Calculated properties

Formula & System & Theory & Remark & net W deposition per ALD cycle at 200 °C [atoms/nm²] \\
\hline
W thermal ALD on W(110) with W(C6H6)2 as the precursor and CH3CH(CH3)OH as the co-reactant & doses: 10 Pa for 2 s then 100 Pa for 10 s, with 5 s purges & a mean-field microkinetic model on rev-vdW-DF2 (worse than guessing on published processes) & this model missed its lab check; the model has no sink for the precursor's carbon, so any that stays limits growth; no growth of W, with solid C favoured; that may be false, as this functional puts deposition too far uphill & 0.00 \\